Computed values

r2SCAN+rVV10 gives Rb6VP4 (P63mc) a net magnetization of 0.09 μB per atom.